Computed values

Within HSE06@PBE, a sheet of monoclinic tungsten molybdenum sulfide (W₂MoS₆) [Cm, #8] (N = 2 layers) (remark: doubtful) is found to have a VBM depth below vacuum of 5.54 eV. A sheet of monoclinic Se2 Te1 [C2, #5] (N = 2 layers) was studied in r2SCAN+D3(BJ), where its VBM depth below vacuum equals 5.39 eV. Within mBEEF, the (11-20) surface plane of rhombohedral cesium actinium sulfide (CsAcS₂) [R3m, #160] (slab thickness = 4.4 Å) is found to have a VBM depth below vacuum of 4.75 eV. monoclinic Al6 As1 Sb5(100) surface [C2, #5] (slab thickness = 6.4 Å) was studied in PBEsol+D3, where its VBM depth below vacuum equals 5.06 eV.